Nb2CN (space group P3m1), (11-20) slab, 8.3 Å film / vdW-DF-C09 (remark: doubtful: it includes the strain energy of another functional's geometry) / surface energy γ: 1.9 J m-2
CrB-type YSi (space group Cmcm), (100) surface, 4.3 Å film / GGA-PBE / surface energy γ: 1.6 J m-2
wurtzite gallium monoarsenide, (10-10) slab, 10.5 Å film / r²SCAN / surface energy γ: 0.6 J m-2; vs observed: GaAs (zinc-blende, F-43m): surface energy 0.86 J/m² ((110) face)
CaMnBi2 (space group P4/nmm), (100) slab, 9.1 Å film / GGA-PBE (remark: not the ground state) / surface energy γ: 0.5 J m-2
bismuth disulfide (space group C2/m), (001) slab, 22.0 Å film / GGA-PBE / surface energy γ: 0.1 J m-2
InAlSb2 (space group I-42d), (110) surface, 6.7 Å film / revPBE+D3(BJ) (remark: doubtful: it includes the strain energy of another functional's geometry) / surface energy γ: 0.8 J m-2
NiFe (space group R-3m), (10-10) slab, 3.6 Å film / LDA (remark: doubtful: it includes the strain energy of another functional's geometry) / surface energy γ: 3.2 J m-2
Ga5P2As3 (space group R3m), (11-20) slab, 8.0 Å film / PET-OMAD-S (machine-learned potential) / surface energy γ: 0.7 J m-2
Mg3P2 (space group P-3m1), (11-20) surface, 8.3 Å film / LAK (remark: doubtful: it includes the strain energy of another functional's geometry) / surface energy γ: 0.9 J m-2
ZrTa2C3 (space group Immm), (001) slab, 19.3 Å film / r²SCAN (remark: doubtful: it includes the strain energy of another functional's geometry) / surface energy γ: 3.9 J m-2
ZrTiGeSi3 (space group C2), (100) slab, 6.6 Å film / GGA-PBE / surface energy γ: 1.6 J m-2
Pb3SeTe2 (space group P-3m1), (10-10) slab, 15.5 Å film / GGA-PBEsol / surface energy γ: 0.4 J m-2